Computed values

According to rigid-ion Morse (force field), the (11-20) surface plane of aluminum oxide [R3m, no. 160] (7.5 Å thick film) has a surface energy of 2.50 J/m^2. Experiment gives Al2O3 (phase not stated) a mean surface energy of 0.905 J/m² (face). At the PET-OMat-S (machine-learned potential) level, the (111) surface plane of iron [Fm-3m, no. 225] (3.9 Å thick film) shows a surface energy of 2.61 J/m^2. In experiments on Fe (Im-3m), the mean surface energy is 1.95 J/m². At the GGA-PBEsol level, the (11-20) surface plane of intermetallic MoRh [P-6m2, no. 187] (8.2 Å thick film) shows a surface energy of 3.03 J/m^2. According to GGA-PBEsol, the (100) surface plane of intermetallic Co3Pd4 [C2/m, no. 12] (5.2 Å thick film) (remark: doubtful: it includes the strain energy of another functional's geometry) has a surface energy of 2.08 J/m^2. According to LDA, the (010) surface plane of MoWGeSi3 [Amm2, no. 38] (4.6 Å thick film) (remark: doubtful: it includes the strain energy of another functional's geometry) has a surface energy of 2.42 J/m^2. At the SevenNet-l3i5 (machine-learned potential) level, the (010) surface of SiO2 [Pna21] (14.3 Å film) shows a surface energy of 1.88 J/m^2. Experimentally, SiO2 (amorphous) has a mean surface energy of 0.26 J/m² (296 K, total surface energy (enthalpy), heat of solution). According to GGA-PBEsol, the (100) surface of HfZrO4 [Cmmm] (10.2 Å film) has a surface energy of 1.22 J/m^2. According to GGA-PBEsol, the (100) surface plane of yttrium aluminum silicide Y2AlSi2 [Immm, no. 71] (12.2 Å thick film) (remark: doubtful: it includes the strain energy of another functional's geometry) has a surface energy of 1.64 J/m^2.